Formula & Symmetry & Functional & Result \\
\hline
Y4ScP5 & I4/m & DFT (r2SCAN) & shortest Sc–P distance 2.73 Å; shortest Y–P distance 2.80 Å \\
LiSc$_3$Pa$_3$S$_8$ & R$\bar{3}$m & DFT (r2SCAN) & avg. Bader charge (Li) 0.90 e; avg. Bader charge (Sc) 1.71 e; avg. Bader charge (Pa) 1.81 e; avg. Bader charge (S) -1.43 e \\
C$_{12}$H$_{12}$N$_2$O$_4$ & P$\bar{1}$ & r2SCAN+rVV10 & incompressibility 21 GPa \\
Sr$_2$Ag$_5$Zn$_4$ & Fmmm & DFT (r2SCAN) & reflectivity at 450 nm 65 %; reflectivity at 550 nm 77 %; reflectivity at 633 nm 79 %; reflectivity at 650 nm 78 % \\